Calculated properties

Q: What does r²SCAN+rVV10 give for a freestanding anatase-phase (I41/amd) TiO₂ nanosheet with (100) faces and 12 cation layers (clean slab) (remark: not checked against measurements)?
A: The surface stress along the cell's 3.77 Å edge (positive if tensile) is 2.57 N/m, the surface stress perpendicular to the cell's 3.77 Å edge (positive if tensile) is 1.26 N/m and the magnitude of the shear surface stress along the cell's 3.77 Å edge is 0.00 N/m.